We ran RPBE//rev-vdW-DF2 on the reaction Rh(EtCp)(cod)(g) + 15 (CH3)2NNH2(g) → Rh(s) + 15 CH3NCH2(g) + 15 HCN(g) + 51/2 H2(g) (cod: 1,5-cyclooctadiene) (remark: this method missed its lab check, putting depositions too far uphill) and found that its electronic reaction energy is 21.75 eV, its reaction free energy with each gas at 1 bar (200 °C) is -13.35 eV, its reaction free energy with each gas at 1 bar (300 °C) is -19.12 eV and its reaction free energy with each gas at 1 bar (400 °C) is -24.97 eV.
We ran rev-vdW-DF2 on the reaction MoH2(EtCp)2(g) + 4 CH3CH2OH(g) → Mo(s) + 4 CH3CHO(g) + 7 C2H4(g) (remark: this method missed its lab check, putting depositions too far uphill) and found that its electronic reaction energy is 6.04 eV, its reaction free energy with each gas at 1 bar (200 °C) is 0.44 eV, its reaction free energy with each gas at 1 bar (300 °C) is -0.60 eV and its reaction free energy with each gas at 1 bar (400 °C) is -1.62 eV.